DFT results

At the a collision-limit estimate on ωB97M(2)//PBE0-D3(BJ) level, the gas-phase reaction Al(CF3)Cl2 → AlCl2 + CF3 (remark: not checked against measurements) shows an upper bound on log10(k∞/s⁻¹) at 200 °C of -16.9, an upper bound on log10(k∞/s⁻¹) at 300 °C of -10.8 and an upper bound on log10(k∞/s⁻¹) at 400 °C of -6.5.
At the DFT-r2SCAN level, Au on Si's site in alpha-quartz SiO2 in P3221 (net spin 2 μB at charge +1 and 1 μB at charge 0) (remark: the carrier changes its orbital on the way; one vibration describes it poorly; from an extrapolated curve; such barriers missed their lab check, and real ones can be far lower) shows a ΔEb for hole capture, q = 0 (classical, from potential energy curves along the configuration coordinate) of 0.04 eV and a Marcus barrier for valence-band hole capture by the 0 charge state of 0.03 eV.
At the optB88-vdW//rev-vdW-DF2 level, CCHCHCHCHC* dissociation to 2 CHCHC* on Ru(10-15) (remark: not checked against measurements) shows a reaction energy E_rxn, non-interacting separate adsorbates of -0.11 eV.
According to transition-state theory on RPBE with r²SCAN+rVV10's prefactor, a single Ru atom adsorbed at a close-packed step of Mo(110) (remark: the same calculation in r2SCAN+rVV10 missed its lab check on barriers) has a jump rate per path over the step edge to the lower terrace at 25 °C of 4.7e-09 s⁻¹, a jump rate per path over the step edge to the lower terrace at 100 °C of 6.8e-05 s⁻¹, a jump rate per path over the step edge to the lower terrace at 250 °C of 3.8 s⁻¹ and a jump rate per path over the step edge to the lower terrace at 400 °C of 1600 s⁻¹.
According to r²SCAN on r²SCAN+rVV10 geometries, a surface O atom (bonded to 3 Al, and to O of the adsorbate; 0.2 Å below the adsorbate-free surface's top heavy atom) beside adsorbed atomic O on bare α-Al2O3(0001) (coverage 0.73 per nm²) has an O Bader charge (ground state) of -1.03 e.
At the ωB97M-V//ωB97X-D3(BJ) level, the gas-phase dissociation AlHCl2 → AlCl2 + H (remark: not checked against measurements) shows a ΔE_diss(0 K) of 3.62 eV.
At the rev-vdW-DF2 level, an adatom of W on the Se face on free-standing monolayer WSSe (Janus 2H) (remark: the same atoms are lower as another defect; not checked against measurements) shows a binding energy of the free neutral atom to the sheet (positive if bound) of 1.23 eV.
According to DFT-r2SCAN, an added carbon atom in amorphous Ti42Si8N50 (mean over cells, without zero-point energy) (remark: not checked against measurements; the glass itself settled at a saddle, which makes this unsure; a site's energy may be too low, if the glass itself settled; for H in metallic glasses such barriers are mostly above the measured ones; a learned potential made the glass) has a diffusion activation energy of 3.42 eV.
According to r²SCAN + T-matrix and Boltzmann transport, C at the Ge position (C_Ge) in zinc blende GeSi in No. 216 (ordered model, neutral, 1e20 defects/cm³, 300 K, relaxation-time approximation) (remark: this method missed its lab check; the real, disordered material conducts heat much less well) has a ν at 50% cumulative κL of 1.7 THz and a phonon MFP at 50% thermal conductivity accumulation of 940 nm.
At the HSE06 on r²SCAN geometries level, an O atom (bonded to 1 Ga and 2 Zn at 1.80 to 1.90 Å) in amorphous InGaZnO_x (In/Ga/Zn molar ratio 1/3/6) (defect-free, quenched sample 3) (remark: such values missed their lab check; a learned potential made the glass) shows a ¹⁷O quadrupolar coupling constant C_Q of 4.16 MHz.
At the ωB97M-V//ωB97X-D3(BJ) level, dissociative electron attachment to gas-phase Mo(NH2) giving NH2⁻ and Mo (remark: not checked against measurements; a structure keeps a stray imaginary mode) shows a thermodynamic energy threshold E_thr at 0 K of 2.09 eV.
At the ωB97M-V without VV10//ωB97X-D3(BJ) level, gaseous GaMe(NH2)2 (name: diamido(methyl)gallium) (remark: not checked against measurements) shows a static isotropic electronic polarizability α_iso of 8.94 Å^3.
At the B2GP-PLYP-D3(BJ)//ωB97X-D3(BJ) level, the gas-phase dissociation GeMe(NH2)2 → GeMe(NH2) + NH2 (remark: not checked against measurements) shows a ΔE_diss(0 K) of 1.88 eV.
At the DFT-r2SCAN level, Ga-doped wurtzite Al0.75Sc0.25N with Ga on 8.33% of cation sites ((0001) film at +2% biaxial strain, one quasi-random Al32Sc12Ga4N48 cell, single domain) (remark: the same calculation in r2SCAN+rVV10 missed its lab check) shows an out-of-plane d33,f of a substrate-clamped film of 12.59 pm/V.
At the rev-vdW-DF2 level, the band of the scissor of GeH2 bonded to two Si (one mode per cell) at the reacting site before the step H* + H* → H2(g) (with both atoms from the first of two neighbouring top atoms that aren't dimerised (SiH-H and GeH-H); each site atom also has an outer H) on H-terminated Si(001)-(2×1) (2.4 nm² cell) shows a harm. freq. of 814 cm⁻¹.
At the DFT-r2SCAN level, an O atom (bonded to 3 In and 1 Ga; 3.74 Å from the defect) at an O vacancy holding one H (charge -1; as H on metal; the missing O was bonded to 2 In and 2 Zn; nearest metals Zn at 1.8 Å, Zn at 1.9 Å, In at 2.1 Å, In at 2.5 Å and Zn at 3.6 Å) in amorphous InGaZnO_x (In/Ga/Zn molar ratio 4/2/3) (remark: not checked against measurements; a learned potential made the glass; it may ionize in a larger cell; metals trap two of the electrons, and in HSE06 such forms are almost never as stable as charge +1; without the cell's charged background, about 0.2 eV higher per unit of positive charge; with the core hole its sign may differ) shows an initial-state ΔBE(O 1s) vs. the O mean in the defect-free film of 0.10 eV and a defect-induced initial-state shift in the O 1s binding energy of the same atom of -0.09 eV.
At the r²SCAN-D4//PBE0-D3(BJ) level, the gas-phase reaction AlH3 → AlH2 + H (remark: not checked against measurements) shows a reaction enthalpy for bond cleavage at 298 K of 337.1 kJ/mol.
At the r²SCAN-D4/SMD//B3LYP-D4 level, the aqueous oxidation of the Si-H bond of Si(OH)F2-H by H2O2 (3 further explicit waters, etchant at 1 mol/L, multistep oxidation) (remark: this method missed its lab check; in ωB97M-V/SMD it lies below a neighboring minimum, so is no barrier from that side) shows a G(TS1) − G(separated reactants) for Si–O bond formation with H transfer at 25 °C of 31.6 kJ/mol.
At the DFT-HSE06 level, Ir4Si5 in P21/m (r2SCAN structure, axes b < a < c) shows a ρ·λ (constant-MFP model, with ρ taken as 3/Tr σ) of 29.6 ×10⁻¹⁶ Ω m².
At the RPBE//rev-vdW-DF2 level, the reaction ZnCl* → Zn* + Cl* on Ni(111) shows an Ea from the adsorbed reactant of 0.56 eV.
According to transition-state theory on optB88-vdW//r²SCAN+rVV10, the reaction N-H* + HfCl4 → N-HfCl3* + HCl on AlN(0001) with 75% of the surface Al atoms bearing NH2 and 25% bearing NH3 (1.00 nm² cell, gas at 10 Pa) (remark: r2SCAN+rVV10 missed its lab check on sticking probabilities; the polar slab has an unscreened field) has a log10 of the net rate per site in s⁻¹ at 150 °C, for this reaction in the absence of competing ones of 3.3, a log10 of the net rate per site in s⁻¹ at 250 °C, for this reaction in the absence of competing ones of 3.8, a log10 of the net rate per site in s⁻¹ at 350 °C, for this reaction in the absence of competing ones of 3.1 and a log10 of the net rate per site in s⁻¹ at 450 °C, for this reaction in the absence of competing ones of 2.5.
According to ωB97X-D3(BJ), the GeH4 + Al(CH3)3 → GeH3CH3 + AlH(CH3)2 TS (ligand exchange, gas phase) (singlet path) has an absolute frequency of the imaginary mode of 364 cm⁻¹, a r(Ge–Al) for the extra bond linking the two reactants of 2.70 angstrom, a Ge-Al Mayer bond order (extra bond between the reactants) of 0.30 and a total Hirshfeld charge of the reactant 1 fragment of 0.03 e.
At the binary-encounter-Bethe (BEB) theory on Hartree-Fock orbitals with an ωB97M-V threshold level, gaseous Ir(hfac)(C2H4)2 (name: bis(ethylene)(hexafluoroacetylacetonato)iridium) (remark: not checked against measurements; Hartree-Fock's electronic state may differ from DFT's) shows a total electron ionization cross section at 50 eV of 26.5 Å², a total electron ionization cross section at 70 eV of 29.8 Å², a total electron ionization cross section at 100 eV of 30.6 Å², a total electron ionization cross section at 200 eV of 26.3 Å², a total electron ionization cross section at 500 eV of 16.5 Å² and a total electron ionization cross section at 1000 eV of 10.3 Å².
According to r²SCAN with semicore states, an O atom (bonded to 2 In and 2 Zn at 1.92 to 2.13 Å) in amorphous In-Zn oxide (In:Zn = 1:1) (defect-free, quenched sample 2) (remark: such values missed their lab check; a learned potential made the glass) has a ¹⁷O quadrupolar coupling constant C_Q of 1.48 MHz.